Computed values

We ran r2SCAN on FeNiSnTi in F4̄3m, No. 216 and found that its unsigned on-site spin magnetic moment (Fe, w/ SOC) is 2.06 μB.
We ran HSE06 on HoNa₂PuTe₄ in P2/m, No. 10 (remark: 4f levels left out) and found that its calculated min. direct gap is 1.76 eV.